Simulation summary

Si [Fd-3m], in shear on (111) along [1-10], other stresses relaxed; HSE06 on r2SCAN geometries (remark: on a coarse k-mesh that may miss the band edges); energy gap E<sub>g</sub> at the strain of maximum r2SCAN stress 0.00 eV